Calculated properties

* gaseous ScCl3(PMe3), name: trichloro(trimethylphosphine)scandium: binary-encounter-Bethe (BEB) theory on G0W0 levels//ωB97X-D3(BJ) (remark: not checked against measurements) maximum total ionisation cross section by electron impact 27.0 Å², electron kinetic energy at the ionisation cross-section peak (E_peak) 68 eV
* cubic germanium [Fd-3m, cubic], Au_Ge at the perfect screw dislocation, Burgers vector 1/2⟨110⟩, line along ⟨110⟩, core structure: glide set, reconstructed with a double period, one defect per 16.1 Å of line: r2SCAN nearest-neighbor distance of Au in bulk, q = -1 2.45 Å, Lowdin charge of Au, bulk defect in charge state -1 0.72 e
* amorphous In-Ga-Zn oxide (In:Ga:Zn = 1:4:1), O atom (bonded to 1 In, 1 Ga and 1 Zn at 1.81 to 2.01 Å), defect-free, quenched sample 3: r2SCAN (remark: such values missed their lab check; a learned potential made the glass) NQCC C_Q for ¹⁷O 5.25 MHz, EFG asymmetry parameter η 0.78
* the reaction Al(CH3)3I* → Al(CH3)3* + I* on Al/Cu-terminated θ-CuAl2(101): optB88-vdW//rev-vdW-DF2 (remark: the same calculation in rev-vdW-DF2 missed its lab check; only an estimate, as no saddle converged) forward barrier Ea,fwd, referenced to the adsorbed reactant 0.08 eV
* solid Ti2(C7H17N2O)4O2 (C7H17N2O has SMILES CN(C)CC([O-])CN(C)C), molecular crystal, space group C2/c, 2 formula units per primitive cell, an ordered model of a disordered crystal: rev-vdW-DF2 ρ_calc 1.234 g/cm³, lattice parameter (unique axis) 15.894 Å
* Zr single atom on pristine InSe monolayer, free-standing, at the transition state for passing through: r2SCAN+rVV10 (remark: the spin state depends on the k-mesh; the highest hop lies on one face, not in the crossing) Zr magnetic moment (Hirshfeld) 2.24 Bohr magnetons, total magnetic moment 4 Bohr magnetons
* the second intermediate in the aqueous cleavage of the Si-O bond of Si(OSiH3)2F-OSiH3 (a cluster model of SiO2) by H2SO4, 3 further explicit waters, etchant at 1 mol/L, its parts already together, associative path; at this point: adduct: ωB97M-V/SMD//B3LYP-D4 Wiberg bond index of the Si–O bond to the leaving group 0.42
* silicon (100) surface in the 2×1 reconstruction with one hydrogen atom bonded to each dimer atom, Sb atom (in Cl2Sb; bonded to 2 Cl, and to Si of the surface) of the adsorbed product of the step Si-H* + SbCl3 → Si-SbCl2* + HCl, coverage 0.85 per nm²: r2SCAN on r2SCAN+rVV10 geometries (remark: the product may have lower forms; less sure, as electrons probably drifted into a level that the hole pulls down) final-state Bader charge of Sb, including the core-hole charge 0.99 e, core-hole-induced increase in the adsorbate's Bader electron count (overestimates CT) 0.64
* reaction SiFI* → SiF* + I* on Si-terminated ZrSi2(021) (axes c < a < b): r2SCAN+rVV10//rev-vdW-DF2 (remark: the same calculation in rev-vdW-DF2 missed its lab check) forward barrier Ea,fwd, referenced to the adsorbed reactant 0.29 eV
* free-standing (111) slab of monoclinic (P21/c) ZrO2 with 5 cation layers, with 3 HCl taken up on each face per 49 Å² cell: r2SCAN+rVV10 (remark: not checked against measurements) relative change in interlayer spacing from the bulk value for cation layers 1 and 2 (layer 1 at the surface, mean of the two faces) 0.7 %, relative change in interlayer spacing from the bulk value for cation layers 2 and 3 (layer 1 at the surface, mean of the two faces) 0.5 %
* In-Ga-O in the amorphous phase (In:Ga at. ratio 1:5), Ga atom (neighbours O at 1.84, 1.85, 1.90 and 2.28 Å; H at 1.59 Å; nearest metal Ga at 2.99 Å; 1.59 Å from the defect) at an O vacancy holding one H (charge +1; as H on metal; the missing O was bonded to 3 Ga; nearest metals Ga at 1.8 Å, Ga at 2.0 Å, Ga at 2.1 Å, Ga at 3.1 Å and Ga at 3.6 Å): r2SCAN (remark: such values missed their lab check; a learned potential made the glass) ⁷¹Ga quadrupolar coupling constant C_Q 7.3 MHz, EFG asymmetry parameter η 0.82
* hexagonal ruthenium [P63/mmc, hexagonal], (11-22) cleavage, cut between atomic planes 1.14 Å apart: PBEsol on rescaled r2SCAN geometries (remark: not checked against measurements) work of cleavage into two relaxed (1×1) surfaces 7.28 J m-2, sum of the unrelaxed surface energies of the two cleavage faces (γ1 + γ2) 7.60 J m-2, maximum traction under rigid separation (estimated at the r2SCAN peak-traction opening) 46.8 GPa
* In-Ga-O in the amorphous phase (In:Ga at. ratio 2:1), In atom (bonded to 6 O; 3.57 Å from the defect) at an O vacancy (charge 0; the missing O was bonded to 4 In; nearest metals In at 1.6 Å, In at 2.2 Å, In at 2.2 Å, In at 2.6 Å and In at 3.6 Å): HSE06 on r2SCAN geometries (remark: such values missed their lab check, which had only other elements; a learned potential made the glass) quadrupole coupling constant C_Q of ¹¹⁵In -156 MHz
* elementary step SiCl3N(CH3)2* → SiCl2N(CH3)2* + Cl* on the Si-terminated (210) surface of HfSi (cell with b < c < a): rev-vdW-DF2 Si-Cl bond length in the transition state (breaking bond) 2.12 Å, magnitude of the imaginary frequency at the transition state in the rigid-slab approximation 60 cm⁻¹, Q_ads^TS (Bader, net) -0.30 e, ZPE correction to Ea,fwd -0.01 eV
* SiH2N(CH3)2* dissociation into N(CH3)2* and SiH2* on the Co/Si-terminated CoSi2(110) surface: rev-vdW-DF2 (remark: this method missed its lab check; the saddle has no imaginary mode on a rigid slab; the barrier may be too low, as DFT didn't follow the whole path) forward barrier Ea,fwd, referenced to the adsorbed reactant 0.72 eV
* free-standing ZrO2 slab (parent phase: polar orthorhombic Pca21, orientation: (010), cation layers: 6), polar axis c, 2×1 cell, bare, doped with 1 Sr for Zr and 1 O vacancy per 54 Å² cell, dopants in the outermost cation layer: r2SCAN+rVV10 (remark: not checked against measurements) average bond-vector distortion on doping, cation layer 1 counted from the dopant side 0.74 Å, average bond-vector distortion on doping, cation layer 2 counted from the dopant side 0.19 Å, average bond-vector distortion on doping, cation layer 3 counted from the dopant side 0.06 Å, average bond-vector distortion on doping, cation layer 4 counted from the dopant side 0.03 Å, average bond-vector distortion on doping, cation layer 5 counted from the dopant side 0.01 Å, average bond-vector distortion on doping, cation layer 6 counted from the dopant side 0.01 Å
* amorphous In-Zn oxide (In:Zn = 1:3), In atom (bonded to 5 O; 2.45 Å from the defect) at an O vacancy (charge +2; the missing O was bonded to 2 In and 1 Zn; nearest metals In at 2.4 Å, In at 2.4 Å, Zn at 2.7 Å, Zn at 3.0 Å and Zn at 3.4 Å): r2SCAN (remark: not checked against measurements; a learned potential made the glass; without the cell's charged background, about 0.2 eV higher per unit of positive charge; with the core hole its sign may differ) initial-state chemical shift of the In 1s binding energy from its mean in the defect-free film 0.42 eV, change in the atom's initial-state In 1s binding energy on introducing the defect 0.27 eV
* CF3CHO adsorbed on Ir(111) precovered with 2.9 I per nm², 1.03 nm² cell: rev-vdW-DF2 minimum adsorbate–surface O–Ir distance 2.02 Å, minimum adsorbate–surface C–Ir distance 2.13 Å, intra-adsorbate O–C bond length 1.39 Å, intra-adsorbate C–H bond length 1.11 Å, d(C–C) in the adsorbate 1.53 Å, intra-adsorbate C–F bond length 1.36 Å
* the gas-phase reaction Ir(C5Me5)(C2H4)2 → Ir(C2H4)2 + C5Me5: a collision-limit estimate on ωB97M-V//PBE0-D3(BJ) (remark: not checked against measurements) upper limit of log10 k∞ (k∞ in s⁻¹) at 200 °C -19.1, upper limit of log10 k∞ (k∞ in s⁻¹) at 300 °C -12.2, upper limit of log10 k∞ (k∞ in s⁻¹) at 400 °C -7.4
* the aqueous cleavage of the Ti-O bond of Ti(OH)3-OTi(OH)3 (a cluster model of TiO2) by H3PO4, 1 further explicit water, etchant at 1 mol/L, a path on which the metal first binds the new group: r2SCAN-D4/SMD//B3LYP-D4 (remark: this method missed its lab check; includes the metal's uptake of water; the metal may hold too few waters; forms with a further bridge, which can be much lower, were left out) reactant-complex free energy at 25 °C, referenced to the free reactants -18.1 kJ/mol, activation free energy from the separated reactants to the first transition state (Ti–O bond formation) at 25 °C -14.2 kJ/mol, Gibbs free energy of the first intermediate (bond intact, new non-water ligand on the metal) relative to the separated reactants at 25 °C -48.0 kJ/mol, G(TS2) − G(separated reactants) for H transfer at 25 °C -8.0 kJ/mol, relative free energy of the bond-intact second intermediate bearing a new non-aqua ligand on the metal (25 °C, sum of isolated reactants set to zero) -13.6 kJ/mol, relative Gibbs energy of the third transition state (Ti-O bond formation, 25 °C, separated reactants = 0) -1.9 kJ/mol
* zinc-blende ZnS [F-43m], Al on Zn's site next to a vacancy of Zn, charge -1, Cs symmetry, local vibrational mode: the highest of 5 found about its light atoms, mainly a stretch of S-Al: RPBE at r2SCAN's lattice (remark: the defect has a further local mode, which wasn't calculated) ω_harm (64-site cell, 1 k-point) 475 cm⁻¹
* bare Ni(100), etch step NF3(g) → 2 F (each on 2 Ni) + NF (on 4 Ni) (NF3 breaking its N-F bond), 0.96 nm² cell: r2SCAN+rVV10 (remark: not checked against measurements; no saddle was found) ETS − EIS 0.00 eV
* α-PbO2-structured TiO2 with 1 La_Ti and 1 Sb_Ti substitutions in 16 formula units, lowest arrangement found, stress-free, space group P1: r2SCAN+rVV10 (remark: not checked against measurements; the α-PbO2-type cell is partly reconstructed; the α-PbO2-type cell's phonons weren't tested) shortest cell length 4.617 Å, middle lattice parameter 4.968 Å, largest of the lattice constants a, b and c 5.549 Å, volume per f.u. 31.81 Å3, maximum atomic offset with respect to the ideal structure 0.46 Å
* thermal ALD of rhodium on Rh(111) with [RhCl(CO)2]2 as the precursor, followed by O2 and then CH3OH, doses: 10 Pa for 2 s then 100 Pa for 10 s then 100 Pa for 10 s, with 5 s purges: a mean-field microkinetic model on optB88-vdW//rev-vdW-DF2 (worse than guessing on published processes) (remark: this model missed its lab check; the model has no sink for the precursor's carbon, so any that stays limits growth; near this end, growth may be false, as it's under a layer whose volatility is assumed) T_low of the atomic layer deposition window, scanned from 50 to 400 °C 225 °C
* zinc-blende InP [F-43m], Se on P's site next to a vacancy of In, charge -1, spin 1/2, about Cs symmetry, nucleus: In with 4 P at 2.55 to 2.57 Å, 2.55 Å from the atom with the most spin: HSE06 (remark: the isotropic part lacks core polarization) ¹¹⁵In hyperfine A-tensor eigenvalue with the smallest absolute value -98.4 MHz, indium-115 hyperfine tensor eigenvalue with the second-largest absolute value -98.8 MHz, largest-magnitude principal value of the ¹¹⁵In hyperfine tensor -104 MHz
* HI(ad) → H(ad) + I(ad) on the Al-terminated D0₂₃ ZrAl3(110) slab: rev-vdW-DF2 (remark: not checked against measurements) ΔE_rxn (species adsorbed separately) -1.87 eV
* cubic BAs [F-43m], interstitial Au: DD-RSH-CAM (remark: a lower state may be missing; spin-orbit coupling matters here, and is left out; less sure for a partly filled d or f shell; a charge may not be stable; this method missed its lab check) (1+/0) CTL above the VBM 1.35 eV, (1+/0) CTL below the CBM 0.45 eV
* PH3 on a-Si3N4 with 4.3 F and 4.3 NH per nm², coverage 0.86 per nm², intact: rev-vdW-DF2//r2SCAN+rVV10 (remark: not checked against measurements; one small patch, and a learned potential made the glass; the surface is metastable, as it has a lower form) adsorbate binding energy Eb (more negative = stronger binding) -0.34 eV
* magnesium impurity at the CSL Σ9 (114)[1-10] symmetric tilt boundary in fcc copper, substituting on the most open Cu site, one solute atom per 1.08 nm²: r2SCAN (remark: this method missed its lab check) ΔE_seg (bulk Cu substitutional reference, negative = exothermic segregation) -0.50 eV
* sapphire (alumina), Cu_Al, net spin 2 μB at charge 0 and 1 μB at charge -1: HISS total mass-weighted distortion ΔQ (0/-1) 1.49 amu^½ Å, largest atom displacement on changing charge state, 0/-1 0.11 Å
* a free-standing (101) film of 6 cation layers cut from tetragonal (P42/nmc) Hf0.5Zr0.5O2, indexed on a 3.6 × 3.6 × 5.2 Å cell, Hf and Zr in alternate planes, bare, doped with 2 Lu for Hf and 1 O vacancy per 45 Å² cell, dopants in the second cation layer: r2SCAN on r2SCAN+rVV10 geometries (remark: the same calculation in r2SCAN+rVV10 missed its lab check; the doped film is only metastable with the dopants in the middle; includes a rearrangement of a face with the dopants in the middle) segregation energy of lutetium relative to the middle of the film, negative if favourable -0.505 eV per Lu
* In-Zn-O in the amorphous phase (In:Zn at. ratio 1:5), Zn atom (with a share of the trapped electrons; neighbours O at 1.85 and 2.10 Å; nearest metal Zn at 2.42 Å; 3.02 Å from the defect) at interstitial H (charge -1; as a hydroxyl; nearest metals Zn at 2.4 Å, Zn at 2.4 Å, In at 2.6 Å, Zn at 2.7 Å and In at 2.9 Å): LAK ΔSCF on r2SCAN geometries (remark: not checked against measurements; a learned potential made the glass; it may ionize in a larger cell; metals trap two of the electrons, and in HSE06 such forms are almost never as stable as charge +1; without the cell's charged background, about 0.2 eV higher per unit of positive charge) Zn 2p binding energy relative to the average for zinc in the defect-free film 0.09 eV